BaRh2GaP (I4mm) / DFT (r2SCAN) / ε″ (interband, 3 eV): 12 / ε″ (interband, 5 eV): 4.7